Computed values

Task: estimate the ωB97M-V//r2SCAN+rVV10 result for O2/a-SiO2 with 4.1 surface Si-CH3 groups per nm² (coverage 0.69 per nm², reacted: CH3O2 (with CH3 from the surface, on Si)) (remark: not checked against measurements; one small patch, and a learned potential made the glass; other products may be lower).
Answer: adsorption energy of the reacted state relative to the gas-phase molecule (negative if exothermic) -1.81 eV

Task: estimate the HSE06-D3(BJ)//r2SCAN+rVV10 result for MoF6 adsorbed on AlN(0001) with three NH2 and one NH3 per four surface Al atoms (supercell area of 1.00 nm²) (remark: not checked against measurements; includes a surface proton's move; the polar slab has an unscreened field).
Answer: adsorption energy of the intact molecule, negative when bound -1.60 eV